Simulation summary

a dielectric-dependent hybrid + SOC predicts that the junction between Ca0.5Pb0.5ZrO3 and SrZrO3 on a (001) Ca0.5Pb0.5ZrO3 substrate (remark: this method failed a lab check: barrier for electrons) has a conduction-band offset (second layer minus the first layer) of 0.074 eV.
HSE06 + SOC predicts that the junction between In0.0625Al0.9375As0.1875P0.8125 and In0.3125Ga0.6875As0.5P0.5 on a (001) GaAs substrate has a conduction-band offset (second layer minus the first layer) of 0.159 eV, a valence-band offset (first layer minus the second layer) of -0.604 eV, a calculated band gap of the first layer of 1.903 eV and a calculated band gap of the second layer of 1.459 eV.
HSE06 + SOC gives the junction between MgSe0.625Te0.375 and Cd0.3125Mg0.6875Se on a (001) ZnTe substrate a conduction-band offset (second layer minus the first layer) of -0.599 eV, a valence-band offset (first layer minus the second layer) of 0.426 eV, a calculated band gap of the first layer of 2.798 eV and a calculated band gap of the second layer of 2.624 eV.
HSE06 + SOC predicts that the junction between In0.125Al0.5625Ga0.3125As and Al0.9375Ga0.0625As0.625P0.375 on a (001) GaAs substrate has a conduction-band offset (second layer minus the first layer) of -0.330 eV, a valence-band offset (first layer minus the second layer) of 0.392 eV, a calculated band gap of the first layer of 1.864 eV and a calculated band gap of the second layer of 1.927 eV.
HSE06 + SOC predicts that the junction between Si0.96875Sn0.03125 and Si0.5Ge0.5 on a (110) Si0.84375Ge0.15625 substrate has a conduction-band offset (second layer minus the first layer) of 0.160 eV, a valence-band offset (first layer minus the second layer) of -0.387 eV, a calculated band gap of the first layer of 1.030 eV and a calculated band gap of the second layer of 0.804 eV.
HSE06 + SOC predicts that the junction between GaAs0.375P0.1875Sb0.4375 and InP on a (001) InP substrate has a conduction-band offset (second layer minus the first layer) of -0.178 eV, a valence-band offset (first layer minus the second layer) of 0.754 eV, a calculated band gap of the first layer of 0.807 eV and a calculated band gap of the second layer of 1.384 eV.
HSE06 + SOC gives the junction between Al0.75Ga0.25As0.375Sb0.625 and GaAs0.3125Sb0.6875 on a (001) InP substrate a conduction-band offset (second layer minus the first layer) of -0.354 eV, a valence-band offset (first layer minus the second layer) of -0.403 eV, a calculated band gap of the first layer of 1.409 eV and a calculated band gap of the second layer of 0.652 eV.
HSE06 + SOC gives GaP/AlP0.875Sb0.125 on GaP(001) a conduction-band offset (second layer minus the first layer) of -0.651 eV, a valence-band offset (first layer minus the second layer) of -0.042 eV, a calculated band gap of the first layer of 2.218 eV and a calculated band gap of the second layer of 1.525 eV.
HSE06 + SOC predicts that the junction between GaSb and Al0.375Ga0.625Sb on a (110) GaSb substrate has a conduction-band offset (second layer minus the first layer) of 0.300 eV, a valence-band offset (first layer minus the second layer) of 0.155 eV, a calculated band gap of the first layer of 0.593 eV and a calculated band gap of the second layer of 1.047 eV.
HSE06 + SOC predicts that the junction between In0.625Ga0.375As and InP on a (110) GaAs0.5625Sb0.4375 substrate has a conduction-band offset (second layer minus the first layer) of 0.342 eV, a valence-band offset (first layer minus the second layer) of 0.490 eV, a calculated band gap of the first layer of 0.574 eV and a calculated band gap of the second layer of 1.407 eV.
HSE06 + SOC predicts that the junction between MgS0.1875Se0.8125 and Zn0.4375Cd0.5625Se on a (001) InP substrate has a conduction-band offset (second layer minus the first layer) of -1.019 eV, a valence-band offset (first layer minus the second layer) of -0.902 eV, a calculated band gap of the first layer of 3.606 eV and a calculated band gap of the second layer of 1.684 eV.
HSE06 + SOC predicts that the junction between InP and InAs on a (110) InP substrate has a conduction-band offset (second layer minus the first layer) of -0.397 eV, a valence-band offset (first layer minus the second layer) of -0.613 eV, a calculated band gap of the first layer of 1.384 eV and a calculated band gap of the second layer of 0.375 eV. Experimentally, the interface of InP with InAs has a conduction band offset of 0.5 eV (InP's edge is the higher).
a dielectric-dependent hybrid + SOC gives the junction between β-Al0.5In0.25Ga1.25O3 and β-In0.25Ga1.75O3 on a (001) β-Ga2O3 substrate a conduction-band offset (second layer minus the first layer) of -0.324 eV, a calculated band gap of the first layer of 5.159 eV and a calculated band gap of the second layer of 4.863 eV.
HSE06 + SOC gives AlAs0.6875P0.3125/Al0.625Ga0.375As0.4375P0.5625 on AlAs0.6875P0.3125(001) a conduction-band offset (second layer minus the first layer) of 0.069 eV, a valence-band offset (first layer minus the second layer) of -0.121 eV, a calculated band gap of the first layer of 2.008 eV and a calculated band gap of the second layer of 1.956 eV.
HSE06 + SOC predicts that the junction between Al0.1875Ga0.8125As0.6875Sb0.3125 and In0.4375Ga0.5625As0.5Sb0.5 on a (001) InP substrate has a conduction-band offset (second layer minus the first layer) of -0.193 eV, a valence-band offset (first layer minus the second layer) of -0.292 eV, a calculated band gap of the first layer of 0.905 eV and a calculated band gap of the second layer of 0.420 eV.
a dielectric-dependent hybrid + SOC gives the junction between SrZr0.25Sn0.75O3 and Ba0.5Sr0.5ZrO3 on a (001) SrZr0.25Sn0.75O3 substrate (remark: this method failed a lab check: barrier for electrons) a conduction-band offset (second layer minus the first layer) of 0.420 eV.